Simulation summary

clean Mo(110) surface, MoO2Cl2 adsorbed on a full inhibitor layer of pyrrole (bound by pyrrole → C4H4N* + ½ H2; 4.6 per nm²), A = 1.54 nm² per cell
functional: transition-state theory on r2SCAN+rVV10
remark: not checked against measurements; the adsorbed precursor is ionized, so this holds only at about one per cell; with estimated vibrations
E_a(molecular desorption, 400 °C) in the Arrhenius rate law: 0.66 eV
log10 of the attempt frequency for molecular desorption in s⁻¹ at 400 °C: 16.4
lg(k_des/s⁻¹), molecular desorption, T = 250 °C: 10.0
lg(k_des/s⁻¹), molecular desorption, T = 400 °C: 11.5
lg(k_des/s⁻¹), molecular desorption, T = 550 °C: 12.4

an adlayer of NH2 on Mo/Si-terminated tetragonal MoSi2(110), 1.25 nm² cell
functional: rev-vdW-DF2
remark: the surface itself rearranges
work function Φ at 11.2 nm⁻²: 2.83 eV
mean Bader partial charge summed over each adsorbate, at 11.2 adsorbates per square nanometer: -0.68 e
work function Φ at 12.8 nm⁻²: 2.93 eV
mean Bader partial charge summed over each adsorbate, at 12.8 adsorbates per square nanometer: -0.67 e
work function Φ at 14.4 nm⁻²: 2.84 eV
mean Bader partial charge summed over each adsorbate, at 14.4 adsorbates per square nanometer: -0.67 e

gas-phase reaction V(NHtBu)4 → V(NHtBu)3 + NHtBu
functional: a collision-limit estimate on ωB97M-V//PBE0-D3(BJ)
remark: not checked against measurements
upper limit of log10 k∞ (k∞ in s⁻¹) at 200 °C: -11.4
upper limit of log10 k∞ (k∞ in s⁻¹) at 300 °C: -5.7
upper limit of log10 k∞ (k∞ in s⁻¹) at 400 °C: -1.7

Y-substituted wurtzite Al₀.₈₃Sc₀.₁₇N (12.5% cation-site substitution), stress-free, Al₃₄Sc₈Y₆N₄₈ SQS supercell, one configuration, monodomain
functional: DFT (LDA)
remark: not checked against measurements
elastic constant C11: 288 GPa
elastic constant C12: 154 GPa
elastic constant C13: 132 GPa
elastic constant C33: 214 GPa
elastic constant C44: 93 GPa

aqueous conversion of [SiF4(H2O)2] (octahedral, singlet) to [SiF4] (tetrahedral, singlet), balanced with H2O(l)
functional: r2SCAN-D4/SMD//B3LYP-D4 with no outer waters
remark: not checked against measurements
standard Gibbs energy change (ΔG°, 25 °C): 12.7 kJ/mol

ZnO, Mo atom occupying a Zn lattice site, 1×10²⁰ cm⁻³ of defects in the +4 charge state, neglecting phonon-carrier scattering
functional: HSE06 (partly with r2SCAN force constants) + T-matrix and Boltzmann transport
remark: the same calculation in r2SCAN missed its lab check on dopants that give free carriers; the change in the bonds probably reaches beyond the atoms calculated; the longest shear waves are probably too slow; rough, as an atom is too loosely held to be harmonic
average phonon-defect relaxation rate 1/τ at 0.5 THz, mass mismatch only: 0.0024 ns⁻¹
average phonon-defect relaxation rate 1/τ at 1 THz, mass mismatch only: 0.039 ns⁻¹

hydroxylated α-cristobalite SiO₂(101) (single silanols, 4.9 OH/nm²), N atom (in C8H26N4Zr; bonded to H, 2 C and Zr) of reacted Zr(NMe2)4 (turned into C8H26N4Zr (with H2 from the slab, on O)), adsorbed at an areal density of 0.61/nm²
functional: HSE06 ΔSCF on r2SCAN+rVV10 geometries
remark: its lab check passed, but had no case like this; other products may be lower
binding energy E_b of the nitrogen 1s level with respect to the vacuum level of the surface without adsorbates (calibrated to one measured line): 405.79 eV

a-InGaZnO₄ cooled at a rate of 270 × 10¹² K/s, Zn atom (bonded to 4 O; 3.74 Å from the defect) at an O vacancy (charge 0; the missing O was bonded to 2 In and 1 Ga; nearest metals In at 1.0 Å, In at 2.2 Å, Ga at 2.9 Å, Ga at 3.4 Å and Zn at 3.7 Å)
functional: DFT-r2SCAN
remark: such values missed their lab check; a learned potential made the glass; the structure isn't a minimum in HSE06
⁶⁷Zn NQCC (C_Q): 15.7 MHz
asymmetry parameter η of the electric field gradient tensor: 0.43

amorphous In-Ga-Zn oxide (In:Ga:Zn = 1:3:6), metal atom (of those within 4 Å) whose 1s level changes most at an O vacancy (charge +2)
functional: DFT-r2SCAN
remark: such values missed their lab check; a learned potential made the glass; some sites aren't minima in HSE06; some sites include a lasting rearrangement of the glass
⁶⁷Zn QCC magnitude (C_Q), avg. of 12 sites where the metal is Zn: 45.8 MHz
smallest absolute ⁶⁷Zn NQCC (C_Q) of 12 sites with Zn in that position: 12.5 MHz
maximum magnitude of the ⁶⁷Zn quadrupolar coupling constant C_Q over 12 sites where that atom is Zn: 58.7 MHz
SD (1σ) of abs(C_Q) for ⁶⁷Zn over 12 Zn sites: 14.9 MHz
size of the quadrupole coupling C_Q of ⁶⁷Zn (mean over the 9 sites where it's bonded to 3 O): 53.4 MHz
size of the quadrupole coupling C_Q of ⁶⁷Zn (mean over the 3 sites where it's bonded to 4 O): 23.1 MHz

cubic Co (Fm3̄m), free-standing 1.73 nm thick (100) film, 10 ML, T = 300 K, I ∥ [001]
functional: RPBE on rescaled PBEsol geometries
remark: not checked against measurements
width-normalised ballistic conductance for a chemical potential shift of -0.2 eV: 30.0 G₀/nm
width-normalised ballistic conductance for a chemical potential shift of -0.1 eV: 31.4 G₀/nm
width-normalised ballistic conductance for a chemical potential shift of +0.1 eV: 32.6 G₀/nm
width-normalised ballistic conductance for a chemical potential shift of +0.2 eV: 31.7 G₀/nm

amorphous In-Ga-Zn oxide (In:Ga:Zn = 2:1:1), In atom (bonded to 6 O; 2.62 Å from the defect) at interstitial H (charge +1; as a hydroxyl; nearest metals In at 2.6 Å, In at 2.7 Å, In at 2.7 Å, Zn at 2.8 Å and Ga at 3.2 Å)
functional: LAK on r2SCAN geometries
remark: such values missed their lab check, which had only other elements; a learned potential made the glass
¹¹⁵In NMR quadrupolar coupling parameter C_Q: 142 MHz

Gd-doped antipolar orthorhombic Pbca Hf₀.₅Zr₀.₅O₂ with 6.25% Gd on the cation sites and 1.56% charge-compensating O vacancies on the O sites, in-plane lattice fixed to the polar phase's (111) plane at 0% biaxial strain, most stable orientation of this phase, one Hf₁₅Zr₁₅Gd₂O₆₃ special quasirandom structure
functional: r2SCAN+rVV10
effective coordination number around Gd: 6.4
mean bond length of gadolinium atoms: 2.292 Å
effective coordination number around Hf: 6.8
mean bond length of hafnium atoms: 2.134 Å
effective coordination number around Zr: 6.7
mean bond length of zirconium atoms: 2.146 Å

corundum (Al₂O₃), missing Al atom, net charge +3, spin quantum number 2, approx. C1 local symmetry
functional: PBEsol on HSE06 geometries
remark: a lower, rearranged state exists; the state is in doubt; the ground state is unsure
net spin magnetization summed over all Al sites: -0.02 electrons
net spin magnetization summed over all O sites: 4.02 electrons

baddeleyite-type HfO₂, C atom occupying an O lattice site paired with H at an interstitial site, charge +1, at a 3-fold site of O, C1 symmetry, local vibrational mode: the 3rd highest of 3, an asymmetric O-C-Hf stretch
functional: HSE06 at r2SCAN's lattice
remark: its lab check passed, but had no case like this; may lie within the host's longitudinal optical band
vibrational frequency in the harmonic approximation: 885 1/cm

4H-SiC (P6₃mc), F atom occupying a C lattice site paired with a missing Si atom, ground-state configuration in each charge state
functional: DFT-HSE06
remark: not checked against measurements
CTL (0/-1) referenced to the valence band edge, cell volume changed hydrostatically by -1.5%: 2.088 eV
CTL (0/-1) referenced to the valence band edge, cell volume changed hydrostatically by +1.5%: 2.057 eV
ε(0/-1) − E_VBM at -2% biaxial (001) strain: 2.078 eV
ε(0/-1) − E_VBM for the lowest-energy orientation under [100] uniaxial stress at -1% strain: 2.056 eV
ε(0/-1) − E_VBM for the lowest-energy orientation under [100] uniaxial stress at +1% strain: 2.040 eV

Cu2O(100) with 5.6 bridging OH per nm² (a model of copper's native oxide), tricarbonyl(trimethylenemethane)ruthenium adsorbed on a full inhibitor layer of (dimethylamino)trimethylsilane (bound by SiMe3(NMe2) + H* → SiC3H9* + C2H7N; 2.8 per nm²), less one molecule per cell,, 1.43 nm² cell
functional: transition-state theory on optB88-vdW//r2SCAN+rVV10
remark: not checked against measurements; with estimated vibrations
E_a(molecular desorption, 250 °C) in the Arrhenius rate law: 0.78 eV
lg(k_des/s⁻¹), molecular desorption, T = 150 °C: 8.2
lg(k_des/s⁻¹), molecular desorption, T = 250 °C: 10.0
lg(k_des/s⁻¹), molecular desorption, T = 350 °C: 11.2

diamond-cubic Ge (Fd-3m), vacancy of Ge next to interstitial O, in its lowest form at each charge
functional: DD-r2SCAN
acceptor ionization energy (0/-1): 0.25 eV
pressure coefficient of ε(0/-1) − E_V: 14 meV/GPa
shift per unit pressure of the (0/-1) trap depth measured from the conduction band edge, E_C − E_T: 34 meV/GPa

Li2IrIn (F-43m)
functional: DFT-PBEsol
remark: not checked against measurements
Drude plasma frequency squared, (ħω_p,D)²: 36.8 eV²

0.25 ML O(fcc)/Ir(111)-(2×2), Si atom (in C3H9Si; bonded to 3 C, and to O of the surface) of reacted SiHMe3 (split into C3H9Si (on O) and H (on O)), adsorbed at an areal density of 0.98/nm²
functional: r2SCAN on r2SCAN+rVV10 geometries
remark: other products may be lower
Si Bader charge (ground state): 2.88 e
QTAIM charge of Si in the presence of the core hole, including the hole's charge: 2.18 e
core-hole-induced increase in the adsorbate's Bader electron count (overestimates CT): 0.39

cubic Rh (Fm3̄m), interstitial B diffusion, highest-energy TS for 3D migration, B neighbors: 4 Rh
functional: DFT-r2SCAN
remark: rough, from a coarse k-mesh
defect relaxation volume: 12.3 Å³

F at the (11-21)[1-100] symmetric tilt grain boundary in hcp Ru, substituting for Ru, 1.19 solute atoms per nm²
functional: LAK + Landauer transport
remark: the same calculation in r2SCAN missed its lab check on pure metals' clean boundaries; may not be converged
solute-induced increase in specific grain boundary resistance: 0.124 fΩ m²
area-specific resistance: 0.522 fΩ m²
average probability of electron reflection: 45.0 %
Landauer conductance per unit cross-sectional area: 0.8625 ×10¹⁵ S/m²

monolayer GaSe on a polar monolayer of α-In2Se3-type Ga2Se3, 1×1 on 1×1 cells, the polar layer strained to fit, the polar layer's dipole away from GaSe, which lies on its sixfold side
functional: rev-vdW-DF2 with spin-orbit coupling
remark: not checked against measurements
valence-band offset ΔE_v (GaSe minus polar layer): 0.230 eV
top of the GaSe valence band referred to the vacuum level under the polar layer: -4.798 eV

zinc blende AlN with Y on 41.7% of the cation sites, stress-free, one quasi-random Al28Y20N48 cell
functional: r2SCAN+rVV10
remark: not checked against measurements
E − E_wz: 100.5 meV per formula unit

2H-WS₂, Hf atom occupying a W lattice site
functional: DD-RSH-CAM
ZPL energy for electron capture by the -1 charge state: 0.83 eV
Franck–Condon shift for electron capture at charge -1: 0.01 eV
emission maximum assuming radiative electron capture by a center of charge -1: 0.81 eV
emission FWHM at room temperature for electron capture in charge state -1: 0.06 eV